According to r2SCAN, Al1 Cu3 [P6_3/mmc] has an ωp of 8.08 eV, a Fermi velocity vF (rms) of 9.98 ×10⁵ m/s, a product of electrical resistivity ρ and carrier mean free path λ of 8.01 ×10⁻¹⁶ Ω m², an ωp,min of 7.53 eV, a largest intraband plasma frequency of 9.08 eV and a ρλ product along the best axis of 6.60 ×10⁻¹⁶ Ω m².